[r2SCAN+rVV10 on r2SCAN geometries] Si [Fd-3m], cleavage through a sheet of Bi on Si sites in the (111) plane, 1.95 Bi per nm² or 1 per 4 primitive cells of the plane, neutral cell, cut between atomic planes 2.36 Å apart (remark: not checked against measurements; may depend on the slab's thickness; less certain, as the guest may lift the face's reconstruction): segregation energy per Bi atom from the bulk to the relaxed fracture surface (negative for an embrittler) = -2.19 eV, relative change in relaxed cleavage energy compared with the pristine crystal = -20.8 %, ideal work of separation to form two relaxed surfaces = 2.61 J m⁻²